PBEsol gives a neutral Li antisite on the Ti site in TiCu3LiTe4 (No. 215) (36-atom supercell, referenced to the pure elements) (remark: doubtful) an E_form of 1.85 eV.
MACE-MPA-0 (machine-learned potential) predicts that a neutral Cd-on-Pb antisite in Pb2CdSeTe2 (P-3m1) (24-atom cell, from the pure elements) has an E_form of 0.33 eV.
r2SCAN gives a neutral Ta antisite on the P site (site 2 of 2) in NbTaP2 (No. 7) (32-atom supercell, referenced to the pure elements) an E_form of 5.67 eV.
r2SCAN gives a neutral In vacancy (4-fold site) in In4Rb (No. 139) (25-atom supercell, In-rich conditions) an E_form of 1.02 eV.
LDA gives a neutral Te vacancy (next to 3 Mo) in MoWSe2Te2 (No. 25) (24-atom supercell, referenced to the pure elements) (remark: doubtful: it includes the strain energy of another functional's geometry) an E_form of 3.13 eV.
MACE-MPA-0 (machine-learned potential) gives a neutral Te vacancy (site 1 of 2) in Ge6SSe3Te2 (No. 1) (36-atom supercell, referenced to the pure elements) an E_form of 1.54 eV.
HSE06 gives a neutral Ga vacancy in Sc2ZrGaN (P4/mmm) (40-atom cell, from the pure elements) (remark: doubtful: it includes the strain energy of another functional's geometry) an E_form of 3.89 eV.
PET-MAD-S 1.6 (machine-learned potential) gives a neutral Ir vacancy (site 3 of 5) in Ir7Nb5 (No. 25) (24-atom supercell, Ir-rich conditions) an E_form of 2.32 eV.
HSE06 predicts that a neutral Sn-on-Ca antisite (8-fold site) in Ca2SnS4 (Ama2) (28-atom cell, from the pure elements) has an E_form of 4.04 eV.
PBEsol gives a neutral Al-on-In antisite (site 1 of 3) in Sc4In3AlN8 (Pm) (32-atom cell, from the pure elements) an E_form of -2.45 eV.
PBEsol predicts that a neutral Mg vacancy in PtIrScMg (No. 99) (32-atom supercell, referenced to the pure elements) has an E_form of 2.92 eV.
r2SCAN+SOC gives a neutral Zn vacancy (site 5 of 8) in Zn8S3Te5 (No. 6) (32-atom supercell, referenced to the pure elements) (remark: doubtful: it includes the strain energy of another functional's geometry) an E_form of 2.18 eV.
r2SCAN gives a neutral S self-interstitial in Zn2Cd6SSe7 (No. 156) (48-atom supercell, referenced to the pure elements) an E_form of 0.96 eV.
PET-OMAD-S (machine-learned potential) gives a neutral Zn vacancy (site 2 of 5) in GaZn7La2 (No. 115) (30-atom supercell, referenced to the pure elements) an E_form of 1.10 eV.
r2SCAN predicts that a neutral In vacancy (site 1 of 2) in Ga3In2P4Sb (No. 1) (30-atom supercell, referenced to the pure elements) (remark: doubtful) has an E_form of 3.83 eV.
LDA predicts that a neutral Pt antisite on the Mg site in Pt3Mg (No. 139) (32-atom supercell, Mg-rich conditions) (remark: doubtful: it includes the strain energy of another functional's geometry) has an E_form of 2.90 eV.